evGW0@r2SCAN run on rhombohedral Al2Ga2ScN5 (space group #160), +1% (0001) biaxial strain finished: theoretical min. direct gap = 3.910 eV
PBEsol run on rhombohedral Al3CuMoNb (space group #160) finished: electronic density of states near the Fermi level (within about 0.2 eV) = 0.315 states/eV per atom, GH = 120.1 GPa, VRH-averaged elastic modulus E = 291.9 GPa, elastic stiffness c11 = 320.4 GPa, elastic stiffness c12 = 84.45 GPa, elastic stiffness c13 = 89.72 GPa
HSE06 run on orthorhombic Cu2BaGeSe4 (space group #23), -1.5% (001) biaxial strain finished: theoretical band-gap energy = 1.19 eV [measured: unstrained Cu2BaGeSe4 (trigonal, P31): band gap 1.88 eV (single crystal)]
LDA run on In2GaBSb4 (space group Pmm2) finished: mean atomic volume = 27.5 Å^3/atom
HSE06 run on tetragonal GaBAs2 (space group #115), at p = 12 GPa finished: theoretical band-gap energy = 0.97 eV
r2SCAN run on cubic Rh3IrTi4Sb4 (space group #215) finished: ρ = 8.561 g/cm3, average distance from each atom to its closest neighbor = 2.640 angstrom, lattice constant a = 6.116 angstrom, Rh–neighbour distance averaged over the 8 closest atoms = 2.647 angstrom, Ir–neighbour distance averaged over the 8 closest atoms = 2.654 angstrom
rSCAN run on tetragonal Co2VTiSb2 (space group #115) finished: electronic density of states near the Fermi level (within about 0.2 eV) = 0.433 states/eV per atom, spin polarisation of the electronic states near the Fermi level = 98.62 %, maximum spin magnetic moment on a single atom = 1.610 Bohr magnetons
HSE06 run on rhombohedral cesium hexafluorobromate (CsBrF6) (space group #166) finished: theoretical band-gap energy = 5.28 eV
optB86b-vdW+U run on trigonal Mn2MgO8 (space group #164) finished: theoretical min. direct gap = 1.635 eV
rVV10 run on trigonal ZrTi4S5Se5 (space group #156) finished: formation energy = -1.30 eV atom⁻¹
PBEsol run on tetragonal B4P2AsSb (space group #115) finished: lowest zone-centre optic mode frequency (negative when imaginary) = 126.0 cm^-1
rVV10 run on rhombohedral Ge3Bi2Se2Te4 (space group #160) finished: lowest zone-centre optic mode frequency (negative when imaginary) = 24.68 cm^-1